{"formula": "Mg2Pt", "sg": "C2/c, monoclinic", "xc": "PET-OMAD-S (machine-learned potential)", "GH [GPa]": 31.03, "E_Hill [GPa]": 83.23, "Poisson's ratio νH in the Hill approximation": 0.341, "longitudinal wave speed cL in a polycrystal [km/s]": 3.982, "vt (polycrystal) [km/s]": 1.955, "Debye characteristic temperature from elastic data [K]": 256.1}
{"formula": "Sc2N", "sg": "P63mc, hexagonal", "xc": "PET-MAD-S 1.6 (machine-learned potential)", "GH [GPa]": 58.92, "E_Hill [GPa]": 145.5, "elastic modulus C11 [GPa]": 222.6, "elastic modulus C12 [GPa]": 43.04, "elastic modulus C13 [GPa]": 20.50, "elastic modulus C33 [GPa]": 210.4}
{"formula": "ordered Mg0.2Zn0.6Cd0.2Te", "sg": "P1, triclinic", "xc": "GGA-PBEsol", "GH [GPa]": 18.44, "E_Hill [GPa]": 48.69, "largest normal-mode wavenumber at the simulation cell's Brillouin-zone center [cm^-1]": 251.7, "energy of mixing ΔE_mix (reference states: MgZn4Te5 and MgCd4Te5, both in space group I-4) [meV per atom]": 1.845, "Poisson's ratio νH in the Hill approximation": 0.320, "longitudinal wave speed cL in a polycrystal [km/s]": 3.608}
{"formula": "CaSc2O4", "sg": "Fd-3m", "xc": "rigid-ion Morse (force field)", "GH [GPa]": 42.29, "E_Hill [GPa]": 116.0, "elastic modulus C11 [GPa]": 181.5, "elastic modulus C12 [GPa]": 133.8, "elastic modulus C44 [GPa]": 62.04, "Poisson's ratio νH in the Hill approximation": 0.371}